Computed values

We ran PET-OMat-S (machine-learned potential) on Fe2Co2PtNi7 (No. 25) (ε_biax = +1.5% in the (001) plane) and found that its V/N is 12 Å^3/atom.

When PbBiFeTiO6 (No. 44) is calculated with r2SCAN meta-GGA, the maximum first-shell Pb–neighbour separation r_max is 2.796 Å.